Calculated properties

| formula | symmetry | case | method | remark | result |
|---|---|---|---|---|---|
| low-density non-crystalline InGaZnO$_{4}$ (mass density 5.53 g/cm³) | - | O atom (neighbours In at 2.11 Å (which has 5 O), In at 2.23 Å (6 O), In at 2.25 Å (6 O), In at 2.33 Å (4 O); 3.52 Å from the defect) at an O vacancy (charge +1; the missing O was bonded to 3 In; nearest metals In at 2.1 Å, In at 2.3 Å, In at 2.4 Å, Ga at 3.6 Å and Zn at 3.7 Å) | r2SCAN | not checked against measurements; a learned potential made the glass; this form is never the stable one in HSE06 | isotropic ¹⁷O hyperfine constant a$_{iso}$ -64.2 MHz; smallest-magnitude principal value of the ¹⁷O hyperfine tensor -57.2 MHz; ¹⁷O hyperfine principal value (intermediate in magnitude) -57.2 MHz; ¹⁷O hyperfine coupling A$_{zz}$ (largest-magnitude principal value) -78.3 MHz |
| CH$_{2}$NH(a) → CH$_{2}$N(a) + H(a) on CoSi(100)-Co/Si | - | - | harmonic transition-state theory on r2SCAN+rVV10//rev-vdW-DF2 | the same calculation in rev-vdW-DF2 missed its lab check on barriers; the slab's lower magnetic state isn't used | lg(k$_{fwd}$/s⁻¹) at 200 °C -0.6; lg(k$_{fwd}$/s⁻¹) at 300 °C 1.8; lg(k$_{fwd}$/s⁻¹) at 400 °C 3.6; common logarithm of the rate constant of the back reaction in s⁻¹ per site, at 300 °C and unit coverages 6.0; common logarithm of the reaction probability per molecule striking the surface from the gas at 300 °C 0.0 |
| monoclinic ZrO2 | P21/c | interstitial N, charge +2, C1 symmetry, local vibrational mode: the 2nd highest of 2, an asymmetric O-N-O stretch | RPBE at r2SCAN's lattice | its lab check passed, but had no case like this | harmonic frequency 895 cm-1 |
| bare Ru(0001) | - | O atom (in Cl3OW; bonded to W, and to Ru of the surface) of reacted WOCl4 (split into Cl3OW (on Ru) and Cl (on Ru)), coverage 0.99 per nm² | PBEsol ΔSCF on r2SCAN+rVV10 geometries | not checked against measurements; other products may be lower | O 1s core-electron binding energy shift (ΔCEBE) relative to O bound to W in an isolated WOCl$_{4}$ molecule once the adsorbate-free substrate's work function is added -3.20 eV |
| TS1 of Si(NH$_{2}$)$_{3}$-N(CH$_{3}$)$_{2}$ + H2O (Si–N scission, H$_{3}$PO$_{4}$-assisted, aqueous, SiCN cluster model) | - | 3 further explicit waters, etchant at 1 mol/L, associative path; at this point: Si-O forms and H transfer | ωB97M-V/SMD//B3LYP-D4 | - | Wiberg bond index (WBI) for the Si-N bond to the departing group 0.51; q$_{IAO}$(central Si) 1.71 e; intrinsic atomic orbital (IAO) charge of the departing nitrogen -0.49 e; Si-O Wiberg bond order (forming bond) 0.18 |
| germanium interstitial in hydrogenated SiCN glass, 39 at.% hydrogen | - | +1 charge state, Fermi level at the middle of the gap, averaged over supercells using the most stable site in each | HSE06 on r2SCAN geometries | not checked against measurements; the glass is a bond-switching model | solution energy (atomic Ge reference) -1.21 eV |
| bare monoclinic HfO2(-111) | - | F atom (in F5Mo; bonded to Mo, and to 2 Hf of the surface) of the adsorbed product of the step MoF6 → MoF5* + F*, coverage 0.76 per nm² | r2SCAN+rVV10 | the product may have lower forms | F-Mo bond distance 2.08 Å; shortest F(adsorbate)–Hf(surface) bond length 2.35 Å; max. F-Hf bond length (adsorbate-substrate) 2.61 Å; height above the topmost non-hydrogen atom of the adsorbate-free surface 0.6 Å |
| gaseous RhCp(py) | - | name: (cyclopentadienyl)(pyridine)rhodium | binary-encounter-Bethe (BEB) theory on Hartree-Fock orbitals with an ωB97M-V threshold | not checked against measurements; Hartree-Fock's electronic state may differ from DFT's | k$_{iz}$ (Maxwellian, T$_{e}$ = 2 eV) 1.2e-15 m³/s; k$_{iz}$ (Maxwellian, T$_{e}$ = 3 eV) 7.5e-15 m³/s; k$_{iz}$ (Maxwellian, T$_{e}$ = 5 eV) 4.1e-14 m³/s; k$_{iz}$ (Maxwellian, T$_{e}$ = 10 eV) 2e-13 m³/s |
| gas-phase dissociation Ni(CO)(PMe3) → Ni(CO) + PMe3 | - | - | r2SCAN-D4//ωB97X-D3(BJ) | not checked against measurements | bond dissociation energy (BDE) at 0 K 2.14 eV |
| [HfCl$_{3}$(H$_{2}$O)$_{5}$]⁺ in aqueous solution | - | dodecahedral, S = 0 | ωB97M-V/SMD//B3LYP-D4 with no outer waters | - | E$_{HOMO}$ -10.254 eV; LUMO energy level (E$_{LUMO}$, potentially a diffuse state) 0.370 eV; continuum solvation energy -389.1 kJ/mol; dipole moment relative to the centre of mass 13.54 D |
| gaseous CF3I | - | name: trifluoroiodomethane | r2SCAN-D4//ωB97X-D3(BJ) | this method's mean absolute error is over its lab check's limit | VIE 10.36 eV |
| attack of an F⁻ ion on GeH(GeH$_{3}$)(OH)–H (a cluster mimicking germanium) with Ge–H bond cleavage under aqueous conditions | - | 3 extra explicit H2O, [etchant] = 1 M, associative pathway | ωB97M-V/C-PCM//B3LYP-D4 | this method missed its lab check; rough, as its top isn't a saddle; ωB97M-V's barriers for Ge and SiGe are far above those from measured etch rates | Gibbs free energy barrier at 25 °C (largest rise from the reactants or any preceding minimum) 140.7 kJ/mol; log10 of the per-bond transition state theory rate in s⁻¹ at 25 °C in 1 M etchant -11.9 |
| Si(111) with a monolayer of F (one on each outermost Si atom) | - | etch step (*Si)3SiF + H2O(g) → (*Si)2SiF(OH) + *SiH (H2O breaking the Si-Si back bond), in-plane cell area of 1.15 nm² | HSE06-D3(BJ)//r2SCAN+rVV10 | not checked against measurements | energy change on adsorption of the intact reactant (negative if bound) -0.18 eV; ΔE (separated reactants → product) -0.16 eV |
| gaseous AlBr3(thf) | - | name: tribromo(tetrahydrofuran)aluminium | ωB97M-V//ωB97X-D3(BJ) | - | Al 3s character of the excess-electron orbital in the fragmented anion 36 %; Br 4p character of the excess-electron orbital in the fragmented anion 29 %; Al 3p character of the excess-electron orbital in the fragmented anion 26 %; portion of the attached electron's MO in the fragmented anion not spanned by the occupied free-atom shells 8 %; root-mean-square (RMS) radius of the attached electron's orbital in the fragmented anion 2.2 Å |
| amorphous oxide with a metal composition of In:Ga:Zn = 2:1:1 | - | O atom (bonded to 1 In, 1 Ga and 2 Zn; 2.36 Å from the defect) at an O vacancy (charge 0; the missing O was bonded to 2 In and 2 Zn; nearest metals In at 1.3 Å, In at 1.8 Å, Zn at 2.3 Å, Zn at 2.7 Å and Ga at 3.5 Å) | r2SCAN | such values missed their lab check; a learned potential made the glass; includes a lasting rearrangement of the glass | electric quadrupole coupling constant C_Q of the O-17 nucleus -3.21 MHz; EFG asymmetry parameter η 0.87 |
| dissociation of adsorbed CH$_{3}$OH into CH$_{3}$O* and H* on Si-terminated t-MoSi$_{2}$(112) (tetragonal) | - | - | rev-vdW-DF2 | - | breaking O-H bond distance at the TS 1.30 Å; imaginary frequency of the transition state (magnitude, rigid slab) 1147 cm-1; net Bader charge of the adsorbate at the transition state -0.52 e; ΔZPE‡ (forward) -0.19 eV |